Ba2GaSbO6 in Fm-3m
functional: GGA-PBEsol
Voigt–Reuss–Hill shear modulus: 88.58 GPa
Hill Young's modulus E_H: 223.1 GPa
single-crystal elastic constant C11: 234.9 GPa
single-crystal elastic constant C12: 114.0 GPa
single-crystal elastic constant C44: 114.4 GPa

ordered TiS1.25Te0.75 in P3m1, +1.2% [11-20] uniaxial strain
functional: r2SCAN+D3(BJ)-ATM
V/N: 22.7 Å3/atom